Computed values

formula	space group	case	functional	remark	result
CsPSSe2	Immm	-0.8% uniaxial strain along [100]	DFT-HSE06	without LO-TO splitting	highest zone-center phonon frequency 529 cm⁻¹
AsNbO4	I4_1/a, tetragonal	-	DFT-r2SCAN	-	hole mass (harmonic mean over directions) 0.997 m_e